PBEsol with spin–orbit coupling + Landauer transport run on Sc in the Σ = 5 (210) symmetric tilt boundary of fcc Ir, tilt axis [001], substituting for Ir, 3.03 solute atoms per nm² (remark: the same calculation in r2SCAN missed its lab check on pure metals' clean boundaries; may not be converged) finished: increase in resistance-area product over the clean boundary = 0.174 fΩ m², RA = 0.670 fΩ m², mean electron reflectivity = 56.7 %, specific Landauer conductance (per unit area) = 0.8469 ×10¹⁵ S/m²
r2SCAN + Landauer transport run on CsCl-type RuAl Σ3 (112)[1-10] symmetric tilt boundary with Ag replacing Ru, 1.15 solute atoms per nm² (remark: this method missed its lab check on pure metals' clean boundaries; the solute hardly binds there; the solute's site lies off the boundary plane; may not be converged) finished: increase in resistance-area product over the clean boundary = 0.036 fΩ m², RA = 0.691 fΩ m², mean electron reflectivity = 48.5 %, specific Landauer conductance (per unit area) = 0.7013 ×10¹⁵ S/m²
PBEsol + Landauer transport run on interstitial C at the asymmetric 61.9° grain boundary (1 -5 5)/(-7 -1 1) (Σ17) in fluorite CoSi2, site ranked 14 of 107 from the most stable by a learned potential, 0.99 solute atoms per nm² (remark: the same calculation in r2SCAN missed its lab check on pure metals' clean boundaries; may not be converged) finished: increase in resistance-area product over the clean boundary = -0.22 fΩ m², RA = 2.64 fΩ m², mean reflection coefficient for electrons arriving from the (1 -5 5) grain = 68.1 %, mean reflection coefficient for electrons arriving from the (-7 -1 1) grain = 67.8 %, specific Landauer conductance (per unit area) = 0.2575 ×10¹⁵ S/m²
PBEsol + Landauer transport run on S at the Σ13 (510)[001] symmetric tilt grain boundary in fcc Cu, substituting for Cu, 1.02 solute atoms per nm² (remark: the same calculation in r2SCAN missed its lab check on pure metals' clean boundaries; may not be converged) finished: increase in resistance-area product over the clean boundary = 0.119 fΩ m², RA = 0.230 fΩ m², mean electron reflectivity = 20.7 %, specific Landauer conductance (per unit area) = 0.8983 ×10¹⁵ S/m²
PBEsol + Landauer transport run on Cl substituting for Ni at the Σ7 (321)[-111] symmetric tilt grain boundary in CsCl-type NiAl, 3.26 solute atoms per nm² (remark: the same calculation in r2SCAN missed its lab check on pure metals' clean boundaries; the solute changed the boundary's structure; may not be converged) finished: increase in resistance-area product over the clean boundary = 0.44 fΩ m², RA = 1.15 fΩ m², mean electron reflectivity = 54.7 %, specific Landauer conductance (per unit area) = 0.4759 ×10¹⁵ S/m²
r2SCAN + Landauer transport run on O at the asymmetric 52.2° grain boundary (3 -4 0)/(2 -11 10) (Σ75) in bcc Mo, lowest arrangement found, 5.37 solute atoms per nm² (remark: this method missed its lab check on pure metals' clean boundaries; a lower structure may exist) finished: increase in resistance-area product over the clean boundary = 0.262 fΩ m², RA = 1.21 fΩ m², mean reflection coefficient for electrons arriving from the (3 -4 0) grain = 59.0 %, mean reflection coefficient for electrons arriving from the (2 -11 10) grain = 58.4 %, specific Landauer conductance (per unit area) = 0.4865 ×10¹⁵ S/m²
PBEsol + Landauer transport run on W occupying Si sites at the (011) twin plane in C54 TiSi₂, 0.88 solute atoms per nm², with a the shortest axis and c the longest (remark: the same calculation in r2SCAN missed its lab check on pure metals' clean boundaries; may not be converged) finished: increase in resistance-area product over the clean boundary = 0.253 fΩ m², RA = 1.04 fΩ m², mean electron reflectivity = 38.8 %, specific Landauer conductance (per unit area) = 0.3743 ×10¹⁵ S/m²
r2SCAN + Landauer transport run on S substituting for Cu at the (211) twin boundary in θ-CuAl2, 2.71 solute atoms per nm² (remark: this method missed its lab check on pure metals' clean boundaries; may include another fault beside the boundary; the solute changed the boundary's structure; may not be converged) finished: increase in resistance-area product over the clean boundary = 0.351 fΩ m², RA = 1.26 fΩ m², mean electron reflectivity = 54.6 %, specific Landauer conductance (per unit area) = 0.4320 ×10¹⁵ S/m²